DFT results

B2GP-PLYP-D3(BJ)//ωB97X-D3(BJ) run on gas-phase DEA reaction GeFBr + e⁻ → GeBr⁻ + F (remark: not checked against measurements) finished: thermochemical threshold at 0 K = 4.03 eV
optB88-vdW//r²SCAN+rVV10 run on clean NiSi(010) (Pnma setting, b the shortest axis), reaction HfCl4 → HfCl3* + Cl* (with further changes of bonds), 1.13 nm² surface unit cell (remark: r2SCAN+rVV10 missed its lab check on barriers; includes a rearrangement of the surface; the slab has a lower form) finished: barrier height measured from the adsorbed state = 0.36 eV
CCSD(T)//ωB97X-D3(BJ) run on the gas-phase dissociative ionization e⁻ + Si(NH2)2 → Si(NH2)⁺ + NH2 + 2 e⁻ (remark: not checked against measurements) finished: thermochemical threshold at 0 K = 11.08 eV
CCSD(T)//ωB97X-D3(BJ) run on the gas-phase dissociation AsHCl2 → AsCl2 + H (remark: not checked against measurements) finished: bond dissociation energy at 0 K = 2.78 eV
LAK on r²SCAN geometries run on amorphous phase of In-Ga-Zn-O with 2:1:1 cation stoichiometry, O atom (bonded to 1 In, 1 Ga and 2 Zn; to 2 In, 1 Ga and 1 Zn without the defect; 3.21 Å from the defect) at an O vacancy holding one H (charge -1; as H on metal; the missing O was bonded to 1 In, 1 Ga and 1 Zn; nearest metals Zn at 1.9 Å, In at 2.2 Å, Ga at 2.4 Å, Ga at 3.0 Å and Ga at 3.4 Å) (remark: such values missed their lab check; a learned potential made the glass; metals trap two of the electrons, and in HSE06 such forms are almost never as stable as charge +1; includes a lasting rearrangement of the glass) finished: nuclear quadrupole coupling constant C_Q of ¹⁷O = -2.49 MHz
LAK on r²SCAN geometries run on amorphous oxide of In and Ga in the atomic ratio 1:1, O atom (bonded to 3 Ga; 2.07 Å from the defect) at an O vacancy (charge +2; the missing O was bonded to 1 In and 2 Ga; nearest metals Ga at 1.8 Å, In at 2.3 Å, Ga at 2.7 Å, Ga at 2.8 Å and In at 3.2 Å) (remark: such values missed their lab check; a learned potential made the glass; includes a lasting rearrangement of the glass) finished: nuclear quadrupole coupling constant C_Q of ¹⁷O = 4.85 MHz
r²SCAN+rVV10 run on clean (111) facet of Cu, reaction Si(nBu)(OH)3 → C4H11O3Si* + H* (by C-H scission; Si(nBu)(OH)3 = butyltrihydroxysilane), 0.88 nm² surface unit cell (remark: crowded by its periodic images) finished: dTS(C–H) of the bond cleaved in the reaction = 1.75 Å, lower bound on the imaginary frequency of the transition state = 800 cm⁻¹
a collision-limit estimate on ωB97M-V//PBE0-D3(BJ) run on the gas-phase reaction V(NtBu)Et3 → V(NtBu)Et2 + Et (remark: not checked against measurements) finished: log10 of an upper bound on the high-pressure rate constant in s⁻¹ at 200 °C = -3.2, log10 of an upper bound on the high-pressure rate constant in s⁻¹ at 300 °C = 0.8, log10 of an upper bound on the high-pressure rate constant in s⁻¹ at 400 °C = 3.5
r²SCAN+rVV10 run on 5-layer stack of WS2 in AbA BaB CbC BcB CbC stacking, stacking listed bottom to top, anions in uppercase (remark: not checked against measurements) finished: areal binding energy per interlayer interface = 22.63 meV/Å², Δφ (electrostatic potential in vacuum, above minus below) = 55.5 mV, vertical 2D polarization (up is positive) = 0.491 pC/m
ωB97M-V//ωB97X-D3(BJ) run on F atom loss from gaseous GeF2(NH2)2 to form GeF(NH2)2 (remark: not checked against measurements) finished: bond dissociation energy at 0 K = 5.54 eV
ωB97X-D3(BJ) run on gas-phase reaction between MoOF4 and H2O yielding the addition product Mo(OH)2F4 finished: interatomic distance of the former H–O bond in the product = 4.10 Å, Mayer bond order between the formerly bonded H and O atoms in the product = 0.00, Mo-O distance in the product (new bond) = 1.83 Å, MBO(Mo–O) for the new bond in the product = 1.19, H-O distance in the product (new bond) = 0.97 Å, MBO(H–O) for the new bond in the product = 0.93
HSE06-D3(BJ)//r²SCAN+rVV10 run on H-covered Si(001)-2×1 with unrebonded SB steps, reaction Ge2H6(g) + H* → GeH3* + GeH4(g) (exchange with a surface group; the molecule's Ge atom gives one of its own H atoms to the leaving group, and takes the surface's) at a surface Si atom at a step's edge, surface cell area 4.73 nm² (remark: not checked against measurements) finished: ΔE‡ (from the adsorbed state) = 1.58 eV, transition-state energy relative to the separated reactants = 1.11 eV, activation energy of the reverse reaction starting from the adsorbed products = 1.54 eV, overall energy barrier including desorption (largest rise from any state to a later one) = 1.58 eV
r2SCAN run on a-In2O3, O atom (of a hydroxyl; neighbours In at 2.14 Å (which has 6 O), In at 2.17 Å (6 O), In at 2.20 Å (5 O); H at 1.044 Å; 1.04 Å from the defect) at interstitial H (charge +1; as a hydroxyl; nearest metals In at 2.5 Å, In at 2.6 Å, In at 2.7 Å, In at 2.7 Å and In at 2.7 Å) (remark: such values missed their lab check; a learned potential made the glass; the sign means little, as η is near 1) finished: nuclear quadrupole coupling constant C_Q of ¹⁷O = -2.82 MHz, η (EFG) = 0.98
ωB97M-V/SMD//B3LYP-D4 with no outer waters run on aqueous conversion of [VO2(C2O4)(H2O)]⁻ (distorted trigonal bipyramidal, singlet, ligand bound by 2 carboxyl O) to [VO2(C2O4)(H2O)2]⁻ (octahedral, singlet, ligand bound by 2 carboxyl O), balanced by liquid water; ligand, in any protonation state: oxalate (remark: not checked against measurements) finished: ΔG°(25 °C) = 19.5 kJ mol⁻¹
ωB97M-V//PBE0-D3(BJ) run on the gas-phase reaction SiCl3(NHEt) → SiCl3(NH2) + C2H4 (remark: not checked against measurements) finished: enthalpy of reaction at 298 K = 71.2 kJ mol⁻¹, Gibbs free energy of reaction at 298 K and 1 bar = 24 kJ mol⁻¹, Gibbs free energy of reaction at 500 K and 1 bar = -10 kJ mol⁻¹, Gibbs free energy of reaction at 700 K and 1 bar = -44 kJ mol⁻¹
HSE06 ΔSCF on r²SCAN geometries run on a-InGaZnO4, O atom (neighbours Ga at 1.86 Å (which has 4 O), Zn at 1.95 Å (4 O), In at 2.13 Å (6 O); 1.99 Å from the defect) at an O vacancy (charge +2; the missing O was bonded to 2 Ga and 1 Zn; nearest metals Ga at 2.1 Å, Zn at 2.2 Å, Ga at 2.6 Å, Zn at 3.0 Å and In at 3.2 Å) (remark: not checked against measurements; a learned potential made the glass; without the cell's charged background, about 0.2 eV higher per unit of positive charge) finished: O 1s XPS binding energy shift vs. the mean over O atoms in the defect-free film = 0.29 eV
r²SCAN+rVV10 run on uncovered (0001) face of ruthenium, C atom (bonded to H and C, and to 3 Ru of the surface; one of 2 alike) of intact adsorbed C2H2, adsorbed at an areal density of 0.99/nm² finished: r(C-H) = 1.09 Å, d(C–C) = 1.42 Å, shortest C–Ru bond length to the surface = 2.17 Å, max. C-Ru bond length (adsorbate-substrate) = 2.18 Å, vertical distance above the highest heavy atom of the adsorbate-free surface = 1.6 Å
HSE06 on r²SCAN+rVV10 geometries run on a free-standing (001) film of 6 cation layers cut from tetragonal (P42/nmc) ZrO2, indexed on a 3.6 × 3.6 × 5.2 Å cell, with 2 HF taken up on each face per 26 Å² cell (remark: not checked against measurements; it may have no barrier to the lower form; sensitive to the arrangement of H; only metastable) finished: magnitude of the vacuum-level step across the film = 0.01 eV, Δ(E_vac − E_VBM) relative to the bare film (bulk VBM, mean of the two faces) = -0.02 eV
PBE0-D3(BJ)//ωB97X-D3(BJ) run on entrance-channel complex of the protolysis Al(CH3)2Cl(g) + HN(CH3)2(g) → Al(N(CH3)2)(CH3)2(g) + HCl(g), S = 0 (remark: not checked against measurements) finished: ΔH(298 K) relative to separated reactants = -134.0 kJ mol⁻¹
LC-ωPBE-D3(BJ)/SMD//B3LYP-D4 run on H3PO4-mediated Si–O bond scission in the SiO2 model cluster SiF3-OSiH3 in water, 3 additional explicit H₂O, etchant at 1 mol L⁻¹, associative reaction path (remark: this method missed its lab check; the change with temperature is unreliable) finished: log10 of the per-bond transition state theory rate in s⁻¹ at 80 °C in 1 M etchant = 3.9, log10 of the per-bond transition state theory rate in s⁻¹ at 160 °C in 1 M etchant = 3.6
transition-state theory with Eckart tunneling on ωB97M-V//ωB97X-D3(BJ) run on gas-phase reaction HfI4 + cyclo[NHSiH2NHSiH2] → Hf(NHSiH2NHSiH2I)I3, second reactant: a molecular model of a silazane ring of two Si; surface modeled: silicon nitride (remark: not checked against measurements; a structure keeps a stray imaginary mode; overstated, as the saddle lies below the reactants) finished: log10 of the bimolecular rate constant in cm³/(molecule·s) at 100 °C (high-pressure limit) = -13.3, log10 of the bimolecular rate constant in cm³/(molecule·s) at 200 °C (high-pressure limit) = -13.6, log10 of the bimolecular rate constant in cm³/(molecule·s) at 300 °C (high-pressure limit) = -13.9, log10 of the bimolecular rate constant in cm³/(molecule·s) at 400 °C (high-pressure limit) = -14.0
PBE0-D3(BJ)//ωB97X-D3(BJ) run on the gas-phase dissociative electron attachment e⁻ + Y(OMe)2 → Y(OMe) + OCH3⁻ (remark: not checked against measurements) finished: thermochemical threshold at 0 K = 3.04 eV
transition-state theory on r²SCAN+rVV10 run on hydrogen-passivated Si0.5Ge0.5(100)-(2×1) surface with a single H on every dimer atom, reaction SiH3Me → SiH2Me* + H* (opening one of the surface's Si-Ge bonds; SiH3Me = methylsilane), 1.22 nm² periodic slab, gas held at 10 Pa (remark: this method missed its lab check on sticking probabilities; one random arrangement of the alloy; with estimated vibrations) finished: Arrhenius activation energy referenced to the adsorbed state at 250 °C = 1.97 eV, base-10 logarithm of the Arrhenius A factor for reaction from the adsorbed precursor state in s⁻¹ at 250 °C = 12.9, lg(k/s⁻¹) for the reaction starting from the adsorbed state, 250 °C = -6.1, base-10 logarithm of the reverse rate coefficient in s⁻¹ at 250 °C = -6.7, log10 of the reaction probability at 250 °C = -19.6
rev-vdW-DF2 run on Mn_2 on bare Ge(100)-p(2×2) featuring buckled surface dimers, no passivation, lowest-energy structure found, surface reactions included (remark: the same calculation in r2SCAN+rVV10 missed its lab check; it reacts with the surface, and a lower structure may well be missing; its magnetic state differs between methods) finished: per-atom atomisation energy of the adsorbed cluster into gas-phase atoms, leaving the clean slab = 2.82 eV
r²SCAN+rVV10 run on a 3-layer stack of H-MoTe2 in AbA BcB AbA stacking, sites lettered from the bottom, anions in capitals (remark: not checked against measurements) finished: VB edge position at Γ relative to E_vac on the upper side = -4.990 eV, VBM weight on layer 1 from the bottom = 19 %, VBM weight on layer 2 from the bottom = 62 %, VBM weight on layer 3 from the bottom = 19 %, conduction band edge Ec at 0.60 of the Γ–K distance from the zone center, relative to the vacuum level on the upper side = -3.903 eV, CBM weight on layer 1 from the bottom = 30 %
DD-PBE0 on r²SCAN geometries run on extra Sb atom in OSG (SiCOH) in which one quarter of the bridges are CH2, q = +3, EF = Eg/2 above the VBM, average of the lowest-energy sites of all cells (remark: not checked against measurements; the glass is a bond-switching model) finished: E_sol (ref. free Sb atom) = 6.22 eV
B2GP-PLYP-D3(BJ)//ωB97X-D3(BJ) run on gaseous RuI(CO)2, name: dicarbonyliodoruthenium (remark: not checked against measurements) finished: IE_v = 8.85 eV, adiabatic ionization energy = 8.32 eV, adiabatic electron affinity (EA_a) = 3.17 eV
HSE06-D3(BJ)//r²SCAN+rVV10 run on clean (0001) facet of α-Al2O3, reaction Al* + SiF4(g) → [1 Si in Al's place, with 1 F adsorbed]* + AlF3(g) at a top Al atom (originally bonded to 3 O), surface unit cell of 1.37 nm² (remark: not checked against measurements) finished: conversion-step reaction energy (negative = exothermic) = -0.77 eV
HSE06 run on monoclinic hafnium oxide in P2_1/c, pair made of the hydrogen interstitial and the nitrogen interstitial, spin magnetic moments of 0 and 1 μB in charge states +2 and +1, respectively, metastable in charge state +1 (remark: one charge is never the lowest (negative U); such values missed their lab check) finished: E_rel (q = +2, from the q = +1 geometry) = 1.13 eV, Huang–Rhys factor S for relaxation in charge state +2 from the geometry of charge state +1 = 30, ħω_eff, charge state q = +2, along the +2/+1 configuration coordinate = 32 meV, ħω_eff, charge state q = +1, along the +2/+1 configuration coordinate = 31 meV
DD-PBE0 run on interstitial H in amorphous In-Ga-Zn oxide (In:Ga:Zn = 3:1:2), 168-atom sample no. 3 (remark: a learned potential made the glass; not checked against measurements) finished: E_CBM − ε(+1/-1) for the lowest-energy site at each q (hydride only at q = -1) = -0.69 eV, (+1/-1) charge transition level below the conduction band minimum, between the most stable site of each charge state = -0.47 eV
r²SCAN+rVV10 run on β-Si3N4(0001) with surface group densities of 6.0 nm⁻² for OH and 6.0 nm⁻² for NH, etch step (*N)2(*NH)SiF + HF(g) → (*N)2SiF2···*NH2 (HF adding across the Si-N back bond (to *NH), with a neighbouring group of the surface as the proton's relay), 1.50 nm² supercell (remark: the surface is metastable, as it has a lower form) finished: new Si-F bond length in the product = 1.70 Å, new O-H bond length in the product = 0.97 Å, new N-H bond length in the product = 1.03 Å
rev-vdW-DF2 run on BuNH2 adsorbed on bare β-Mo2N(001), adsorbed without dissociation, 0.69/nm² (remark: the same calculation in r2SCAN+rVV10 missed its lab check; the surface is metastable, as it has a lower form) finished: E_slab+ads − E_slab − E_ads,free = -1.65 eV